[PBEsol] Mg4CuGaO6 in P2/m, monoclinic: min. Ga–1NN distance = 1.894 angstrom, maximum first-shell bond length around gallium = 1.894 angstrom